Simulation summary

With GFN1-xTB (tight binding), we obtain for rock salt gallium nitride (Fm-3m) an E − E_WZ of 382.5 meV/atom.
Calculations on BeS (P42/mnm) with GGA-PBEsol yield an E − E_WZ of 55.36 meV/atom.